Calculated properties

Calculations on a-In–Zn–Ge–O (22.4 at.% In, 15.6 at.% Zn, 4.2 at.% Ge and 57.7 at.% O) with r2SCAN+rVV10 (remark: a learned potential made the glass) yield a density of 6.245 g/cc, an elastic modulus of 99.6 GPa, a mean coordination of the cations of 5.04, an avg. bond length of 2.075 Å and an energy of formation of -1.70 eV/atom.

Calculations on a-Al–Hf–Y–O (18.3 at.% Al, 13.4 at.% Hf, 5.6 at.% Y and 62.7 at.% O) with r2SCAN with HSE06's shift (remark: a learned potential made the glass) yield a calculated Tauc gap of 5.73 eV and a n(633 nm) of 1.885.

Calculations on a-SiCN:H (24 at.% Si, 48 at.% C, 11 at.% N and 17 at.% H, 2.018 g/cc) with r2SCAN+rVV10 (remark: a learned potential made the glass) yield an elastic modulus of 126 GPa, a mean coordination of 3.39, an avg. bond length of 1.729 Å, an energy of formation of 0.122 eV/atom and a pressure of -2.5 GPa.

With r2SCAN+rVV10, we obtain for a-Zn–In–Zr–O (15.9 at.% Zn, 12.6 at.% In, 12.2 at.% Zr and 59.3 at.% O) (remark: a learned potential made the glass) a density of 5.908 g/cc, an elastic modulus of 106 GPa, a mean coordination of the cations of 5.26, an avg. bond length of 2.092 Å and an energy of formation of -2.36 eV/atom.

With r2SCAN, we obtain for amorphous Nb54Ta37Si9 oxide (remark: a learned potential made the glass) a static dielectric constant ε_0 of 19.0.

With r2SCAN, we obtain for amorphous Hf52Ta48 oxide (remark: a learned potential made the glass) a static dielectric constant ε_0 of 20.6.

With r2SCAN with HSE06's shift, we obtain for a-SiSeS (atomic ratio Si:Se:S = 12:29:59) (remark: a learned potential made the glass) a n(1550 nm) of 2.117.

Calculations on a-In–Si–O (28.1 at.% In, 9.9 at.% Si and 62 at.% O) with r2SCAN with HSE06's shift (remark: a learned potential made the glass) yield a n(633 nm) of 1.946.

With r2SCAN+rVV10, we obtain for a-InSe (atomic ratio In:Se = 12:88) (remark: a learned potential made the glass) a density of 4.558 g/cc, an elastic modulus of 15.4 GPa, an avg. bond length of 2.504 Å and an energy of formation of -0.0825 eV/atom.

Calculations on a-Si–Al–Sr–O (21.8 at.% Si, 8.9 at.% Al, 6.3 at.% Sr and 63.1 at.% O) with r2SCAN (remark: a learned potential made the glass) yield a static dielectric constant ε_0 of 6.11.

With r2SCAN with HSE06's shift, we obtain for a-GeAsSe (atomic ratio Ge:As:Se = 25:14:61) (remark: a learned potential made the glass) a n(1550 nm) of 2.646.

Calculations on a-Zr–Hf–O–N (35 at.% Zr, 3.5 at.% Hf, 30.8 at.% O and 30.8 at.% N) with r2SCAN+rVV10 (remark: a learned potential made the glass) yield a density of 6.019 g/cc, an elastic modulus of 159 GPa, a mean coordination of the cations of 6.05, an avg. bond length of 2.163 Å and an energy of formation of -2.64 eV/atom.

With r2SCAN with HSE06's shift, we obtain for a-In–Zn–Sn–O (18.2 at.% In, 12.1 at.% Zn, 10.1 at.% Sn and 59.6 at.% O) (remark: a learned potential made the glass) a n(633 nm) of 2.107.

Calculations on a-SbTeS (atomic ratio Sb:Te:S = 5:87:8) with r2SCAN+rVV10 (remark: a learned potential made the glass) yield a density of 5.608 g/cc, an elastic modulus of 19.8 GPa, a mean coordination of 2.35, an avg. bond length of 2.824 Å and an energy of formation of 0.101 eV/atom.

Calculations on a-SbS (atomic ratio Sb:S = 45:55) with r2SCAN with HSE06's shift (remark: a learned potential made the glass; this method failed a lab check: Tauc gap, between like materials) yield a calculated Tauc gap of 1.37 eV.

With r2SCAN with HSE06's shift, we obtain for a-SiAsS (atomic ratio Si:As:S = 42:22:36) (remark: a learned potential made the glass) a n(1550 nm) of 2.559.